DFT results

Task: estimate the DFT-LDA result for SnPbSi2Ge4 [Pm].
Answer: formation energy referenced to the Amm2 phases of SnSi3Ge4 and SnPb3Ge4 47.00 meV per atom and frequency of the highest optical mode at Γ in the computed cell 382.3 1/cm